{"compound": "HgF₂ (mercury fluoride)", "space_group": "Fm3̄m, cubic", "method": "HSE06", "calculated smallest direct gap [eV]": 2.876}
{"compound": "SnSi3", "space_group": "Fmm2", "system": "+1% biaxial strain in the (001) plane", "method": "r²SCAN0", "calculated smallest direct gap [eV]": 1.440}
{"compound": "InAl₃P₄ (indium aluminum phosphide)", "space_group": "R3m, rhombohedral", "method": "B3LYP", "calculated smallest direct gap [eV]": 3.293}
{"compound": "tetragonal TlInSe2", "space_group": "I4/mcm", "method": "HSE06", "calculated smallest direct gap [eV]": 1.244, "measured": "smallest direct gap 1.36 eV (TlSe type, single crystal, forbidden direct transition fit, optical absorption)"}
{"compound": "rock-salt NaI", "method": "HSE06@PBE", "calculated smallest direct gap [eV]": 4.653, "measured": "band gap 5.86 eV"}
{"compound": "PbSb2O6", "space_group": "P-31m", "method": "AM05", "calculated smallest direct gap [eV]": 2.242}
{"compound": "dolomite-type SrB₂SnO₆", "method": "HSE06@PBE", "calculated smallest direct gap [eV]": 6.193}
{"compound": "wurtzite SiC", "system": "ε_biax = +1.6% in the (112̄0) plane", "method": "PBE0", "calculated smallest direct gap [eV]": 5.782, "measured": "unstrained SiC (3C, F-43m): smallest direct gap 5.8 eV (X5v-X1c critical point transition, assigned with band calculation, reflectivity)"}
{"compound": "2H-AlN", "system": "ε_biax = +1.5% in the (0001) plane", "method": "PBEsol", "calculated smallest direct gap [eV]": 3.773, "measured": "unstrained AlN (wurtzite, P63mc): band gap 6.0 eV (300 K)"}
{"compound": "BaHgO₂ (barium mercury oxide)", "space_group": "R3̄m, rhombohedral", "system": "ε_biax = -1.5% in the (0001) plane", "method": "PBE0@PBE", "calculated smallest direct gap [eV]": 4.934}
{"compound": "wurtzite CdSe", "method": "HSEsol", "calculated smallest direct gap [eV]": 1.478, "measured": "band gap 1.74 eV (hexagonal)"}
{"compound": "ScInN₂ (scandium indium nitride)", "space_group": "P4̄m2, tetragonal", "system": "ε_biax = +1% in the (001) plane", "method": "HSE06", "calculated smallest direct gap [eV]": 3.034}
{"compound": "B₂NP", "space_group": "P4̄m2, tetragonal", "system": "ε_biax = -1.5% in the (001) plane", "method": "PBE0@PBE", "calculated smallest direct gap [eV]": 2.765}
{"compound": "rock-salt NaF", "space_group": "Fm-3m", "system": "at 3 GPa", "method": "mBJ", "calculated smallest direct gap [eV]": 11.33, "measured": "NaF (Fm-3m) at ambient pressure: band gap 11.5 eV"}
{"compound": "CaC₂-I", "method": "HSE06@PBE", "calculated smallest direct gap [eV]": 3.752}
{"compound": "hexagonal diamond Si", "space_group": "P63/mmc", "system": "at 8 GPa", "method": "GW (G₀W₀@PBE)", "calculated smallest direct gap [eV]": 1.852, "measured": "Si (phase not stated) at ambient pressure: smallest direct gap 3.4 eV (4.2 K, at Γ point)"}
{"compound": "GaBAsSb", "space_group": "R3m, rhombohedral", "system": "ε_biax = +1.6% in the (0001) plane", "method": "r2SCAN", "calculated smallest direct gap [eV]": 0.865}
{"compound": "InAl2N3", "space_group": "P3m1", "system": "+3% biaxial strain in the (0001) plane", "method": "HSE06", "calculated smallest direct gap [eV]": 2.365}
{"compound": "rutile MgF₂", "system": "uniaxial ε_[001] = +2%, ε⊥ = 0", "method": "PBEsol+D3", "calculated smallest direct gap [eV]": 6.548, "measured": "unstrained MgF2 (P42/mnm): band gap 12.0 eV"}
{"compound": "Al₂S₃ (aluminum sulfide)", "space_group": "Cc, monoclinic", "method": "PBEsol", "calculated smallest direct gap [eV]": 2.873, "measured": "Al2S3 (P61): band gap 4.1 eV"}
{"compound": "CaCP₂", "space_group": "R3̄m, rhombohedral", "method": "r2SCAN", "calculated smallest direct gap [eV]": 1.047}
{"compound": "CaF₂ (calcium fluoride)", "space_group": "Fm3̄m, cubic", "method": "GLLB-SC", "calculated smallest direct gap [eV]": 13.29, "measured": "smallest direct gap 11.7 eV (fluorite, single crystal, Γ15-Γ1 interband transition, above exciton peak, reflection spectra)"}
{"compound": "wurtzite SiGe", "space_group": "P63mc", "system": "-0.8% biaxial strain in the (0001) plane", "method": "GW (G₀W₀@PBE)", "calculated smallest direct gap [eV]": 1.240}
{"compound": "cubic AlAs", "system": "under uniaxial strain of -1.2% in the [110] direction", "method": "GW (G₀W₀@PBEsol)", "calculated smallest direct gap [eV]": 2.853, "measured": "unstrained AlAs (zincblende, F-43m): smallest direct gap 3.0 eV"}